Computed values

one extra H2O molecule (intact or dissociated into two OH groups) in a-InGaZnO4 (cooling rate 3 K/ps) (at a site beside a void where it rests at charge 0 as two hydroxyls, with O bonded to Ga at 1.91 Å, Zn at 2.01 Å, Zn at 2.09 Å, and O bonded to Ga at 2.01 Å, In at 2.26 Å, Fermi level at the conduction band minimum, against water vapour) was studied in HSE06 (relaxed in HSE06) (remark: a learned potential made the glass; not checked against measurements, and a related check on crystals missed; without dispersion; one site in one model), where its formation energy (charge 0) equals -1.14 eV.